Simulation summary

Ni7PdSi8 [Cm], biaxially strained by -3% in the (001) plane by MACE-MPA-0 (machine-learned potential) -> mean atomic volume 12.1 Å³/atom